crystal & space group & case & method & remark & result & expt. \\
\hline
MnN & I4/mmm & (100) biaxial strain, ε = +2% & HSE & - & density of states within about 0.4 eV of the Fermi energy 0.205 states/eV per atom; largest local spin magnetic moment μ_spin 3.636 μB & unstrained MnN (θ, tetragonally distorted rocksalt, I4/mmm): ordered moment = 3.3 μB (for Mn, 298 K, neutron powder diffraction) \\
SnCdGe2As4 & P1 & - & HSE & - & density of states within about 0.4 eV of the Fermi energy 0.154 states/eV per atom & - \\
Hf2TiPtSe8 & P2/m & at 2 GPa & vdW-DF-cx & doubtful: the average over energy may be far from the value at the Fermi level itself, and can even change the other way & density of states within about 0.4 eV of the Fermi energy 0.229 states/eV per atom & - \\
Cs₃RbIr₂Cl₂Br₁₀ & Pmm2 & at a pressure of 8 GPa & GGA-PBEsol & - & density of states within about 0.4 eV of the Fermi energy 0.618 states/eV per atom & - \\
NbCoGe & Pnma & under uniaxial strain of +1.5% in the [001] direction & vdW-DF2 & - & density of states within about 0.4 eV of the Fermi energy 0.634 states/eV per atom & - \\
MnHgTe₂ & R-3m & uudd state & SCAN+rVV10 & - & density of states within about 0.4 eV of the Fermi energy 0.442 states/eV per atom; largest local spin magnetic moment μ_spin 3.543 μB & - \\
TaNbSi2P2 & Pm & on the lattice of TaNbAs2P2 & GGA-PBEsol & doubtful: a control may not isolate what it is meant to, or may not be quite as described & density of states within about 0.4 eV of the Fermi energy 0.475 states/eV per atom & - \\
Zn₆InO₈ & Fm-3m & lattice parameters set to Cu₆InO₈ values & GGA-PBEsol & doubtful: the average over energy may be far from the value at the Fermi level itself, and can even change the other way & density of states within about 0.4 eV of the Fermi energy 0.280 states/eV per atom & - \\